Computed values

r2SCAN predicts that Ti diffusion along the Σ11 (113)[1-10] symmetric tilt grain boundary in bcc Mo (remark: this method missed its lab check) has a ΔE_sub of Ti relative to the most stable Ti state there of 0.00 eV and an excess energy of interstitial or interstitialcy Ti over the most favorable Ti state there of 1.32 eV.